scission of surface-bound HCOOH into surface-bound HCO and OH on Mo(110) predosed with Cl to 8.9 atoms/nm², cell cross-section 1.12 nm^2
functional: harmonic transition-state theory on r²SCAN+rVV10//rev-vdW-DF2
remark: the same calculation in rev-vdW-DF2 missed its lab check on clean surfaces' barriers; the layer rearranges into a higher form than its reference, and a lower one may exist
log10 of the forward rate constant in s⁻¹ (200 °C): 2.9
log10 of the forward rate constant in s⁻¹ (300 °C): 4.1
log10 of the forward rate constant in s⁻¹ (400 °C): 4.9
log10 of the backward rate constant in s⁻¹ (300 °C, per site at unit coverages): -2.5
log10 of the reaction probability per collision from the gas (300 °C, if the layer doesn't block it): -8.8

loss of one H atom from adsorbed CCHCHCHC(C)CHC to the Ru(0001) surface, leaving CCHC(C)CHCHCC* and H*, at an oxygen precoverage of 3.9 atoms per nm², cell cross-section 1.02 nm^2
functional: harmonic transition-state theory on RPBE//rev-vdW-DF2
log10 of the forward rate constant in s⁻¹ (200 °C): -3.6
log10 of the forward rate constant in s⁻¹ (300 °C): -0.6
log10 of the forward rate constant in s⁻¹ (400 °C): 1.5

elementary step CHCHCHCCHC* + O* → CCHCHCCHC* + OH* on Rh(111)
functional: harmonic transition-state theory on rev-vdW-DF2
remark: this method missed its lab check on barriers
log10 of the forward rate constant in s⁻¹ (200 °C, per site at unit coverages): 0.1
log10 of the forward rate constant in s⁻¹ (300 °C, per site at unit coverages): 2.4
log10 of the forward rate constant in s⁻¹ (400 °C, per site at unit coverages): 4.0
log10 of the backward rate constant in s⁻¹ (300 °C, per site at unit coverages): 2.3